Calculated properties

Task: estimate the B2GP-PLYP-D3(BJ)//ωB97X-D3(BJ) result for the reaction Ru(NH₃)(g) + e⁻ → Ru(g) + NH₃⁺(g) + 2e⁻ (remark: not checked against measurements; a ground state's spin is unsure; an atom's spin-orbit lowering may be too small).
Answer: minimum energy thermochemically required for the reaction at 0 K 10.44 eV

Q: What does r²SCAN-D4//ωB97X-D3(BJ) give for the reaction CH₂Br(g) + e⁻ → CH₂⁺(g) + Br⁻(g) + e⁻ (remark: not checked against measurements)?
A: The minimum energy thermochemically required for the reaction at 0 K is 10.67 eV.

Q: What does ωB97M-V//ωB97X-D3(BJ) give for the TaHF₃ + F⁺ + 2e⁻ channel in the electron ionization of gas-phase TaHF₄ (remark: not checked against measurements)?
A: The minimum energy thermochemically required for the reaction at 0 K is 23.44 eV.

Task: estimate the ωB97M-V//ωB97X-D3(BJ) result for the gas-phase dissociative ionization e⁻ + ZnEt(NH2) → Zn(NH2) + C2H5⁺ + 2 e⁻ (remark: not checked against measurements).
Answer: minimum energy thermochemically required for the reaction at 0 K 10.99 eV